DFT results

tetragonal barium peroxide [I4/mmm, No. 139], (001) face, film 13.5 angstroms in thickness | r²SCAN | IP 4.65 eV
GaAl5N6 [P31m, No. 157], (10-10) face, film 14.1 angstroms in thickness | GGA-PBEsol | IP 5.90 eV
Cu2LiF5 [Cmcm, No. 63], (001) face, film 14.6 angstroms in thickness | r²SCAN | IP 7.70 eV
Sn3S2Se4 [C2/m, No. 12], isolated sheet, 1 monolayer | PBE+D3(BJ) | IP 5.98 eV
LiBO2 [P21/c], (010) surface, 10.9 Å film | LAK | IP 6.80 eV
ordered GaP0.5As0.5 [Pmn2_1, No. 31], (100) face, film 5.9 angstroms in thickness | GGA-PBE | IP 5.23 eV
zinc-blende indium antimonide, (110) face, film 9.2 angstroms in thickness | optB88-vdW | IP 4.58 eV [experimental value: ionisation energy 4.77 eV (single crystal, (110) face, photoelectric threshold)]
zinc silicon nitride (ZnSiN2) [R-3m, No. 166], (11-20) face, film 5.6 angstroms in thickness | DFT-LDA | IP 5.53 eV
GaTl2InSe4 [P2/m, No. 10], (110) face, film 10.2 angstroms in thickness | GGA-PBEsol | IP 4.86 eV
Sn2GeSeTe2 [P3m1, No. 156], (11-20) face, film 8.5 angstroms in thickness | PW91 | IP 4.80 eV
hawleyite (cadmium sulfide), (110) face, film 18.6 angstroms in thickness | WC | IP 6.03 eV [experimental value: CdS (phase not stated): ionisation energy 6.7 eV (single crystal, (110) face, 1x1 surface)]
SnGeS2Se2, sheet | vdW-DF-cx (remark: doubtful) | IP 6.28 eV